DFT results

formula, case, method, remark, result
a-InGaZnO4 (cooling rate 270 K/ps), "O atom (bonded to 1 In and 2 Ga; 3.98 Å from the defect) at interstitial H (charge -1; as a hydroxyl; nearest metals Ga at 2.5 Å, Ga at 2.6 Å, Zn at 2.6 Å, In at 2.7 Å and Ga at 2.8 Å)", LAK on r2SCAN geometries, "such values missed their lab check; a learned potential made the glass; it may ionize in a larger cell; metals trap two of the electrons, and in HSE06 such forms are almost never as stable as charge +1; includes a lasting rearrangement of the glass; the sign means little, as η is near 1", quadrupole coupling C_Q of ¹⁷O -4.78 MHz
a-In–Ga–Zn–O with cation ratio In:Ga:Zn = 10:1:1, "O atom (bonded to 4 In; 2.92 Å from the defect) (the lower in coupling of 2 such) at an O vacancy holding two H (charge +2; as one H on metal and a hydroxyl; the missing O was bonded to 4 In; nearest metals In at 2.1 Å, In at 2.2 Å, In at 2.3 Å, In at 2.3 Å and In at 3.4 Å)", LAK on r2SCAN geometries, such values missed their lab check; a learned potential made the glass, quadrupole coupling C_Q of ¹⁷O 1.15 MHz
a-In-Ga-O (cation ratio In:Ga = 1:1), "O atom (bonded to 3 In at 2.05 to 2.09 Å), defect-free, quenched sample 4", LAK on r2SCAN geometries, such values missed their lab check; a learned potential made the glass, quadrupole coupling C_Q of ¹⁷O 4.04 MHz
a-In-Zn-O (cation ratio In:Zn = 1:3), "O atom (bonded to 2 In and 2 Zn; 2.80 Å from the defect) at interstitial H (charge -1; as H on metal; nearest metals Zn at 1.7 Å, Zn at 1.7 Å, In at 2.6 Å, Zn at 2.8 Å and Zn at 3.0 Å)", r²SCAN, "such values missed their lab check; a learned potential made the glass; usually not the lowest form at this charge; includes a lasting rearrangement of the glass; the sign means little, as η is near 1", quadrupole coupling C_Q of ¹⁷O 1.71 MHz; field-gradient asymmetry η 0.99